First-principles data

Formula; Functional; Remark; Result
Ti migration along the Σ5 (210)[001] symmetric tilt grain boundary in fcc Al; RPBE; the same calculation in r2SCAN missed its lab check; "energy penalty for substitutional occupancy by Ti relative to its most stable state there 0.00 eV; substitutional titanium–aluminum vacancy pair energy relative to the most stable titanium state there 0.29 eV; interstitial or interstitialcy Ti defect energy, with the most stable Ti state there as zero 0.20 eV"
Ti diffusion along the Σ5 (001) twist grain boundary in fcc Ir; r²SCAN; this method missed its lab check; "energy penalty for substitutional occupancy by Ti relative to its most stable state there 0.00 eV; substitutional titanium–iridium vacancy pair energy relative to the most stable titanium state there 1.21 eV; interstitial or interstitialcy Ti defect energy, with the most stable Ti state there as zero 2.60 eV"